* orthorhombic NaP (sodium monophosphide) (P2_12_12_1), phosphorus-site vacancy, 4a site, fractional coordinates 0.15, 0.18, 0.12, growth limit where the defect forms most readily: r2SCAN with HSE06 band edges defect formation energy at mid-gap 1.07 eV
* triclinic Ag2CdZn3Ga2S8 (P1), gallium-site vacancy, 1a site, fractional coordinates 0.49, 0.34, 1.0, growth limit where the defect forms most readily: r2SCAN with HSE06 band edges defect formation energy at mid-gap 2.29 eV
* monoclinic PtI3 (platinum triiodide) (C2/c), substitutional bromine on the iodine site, 8f site at (0.13, 0.43, 0.14), in equilibrium with the host's decomposition products: r2SCAN+rVV10 with HSE06 band edges defect formation energy at mid-gap 0.65 eV
* 2H-molybdenum sulfoselenide, molybdenum-site vacancy, at the allowed chemical potentials that minimize its formation energy: r2SCAN+rVV10 with HSE06 band edges defect formation energy at mid-gap 3.93 eV
* K2NiF4-type Ca2SiO4 (I4/mmm), interstitial O, in the growth that favours it most: r2SCAN with HSE06 band edges defect formation energy at mid-gap 2.90 eV
* monoclinic IrSbAs (P2_1/c), substitutional sulfur on the arsenic site, at the allowed chemical potentials that minimize its formation energy: r2SCAN with HSE06 band edges (remark: further charges may be stable) defect formation energy at mid-gap 0.57 eV
* monoclinic BiTeI (bismuth telluride iodide) (P2_1/m), iodine-site vacancy, equilibrated with the crystal's decomposition phases: r2SCAN+rVV10 with HSE06 band edges defect formation energy at mid-gap 0.88 eV
* BaY2Si2O7F2 (P-1), P on Si's site, site 2i at 0.37 0.75 0.57, in the growth that favours it most: r2SCAN with HSE06 band edges defect formation energy at mid-gap 0.20 eV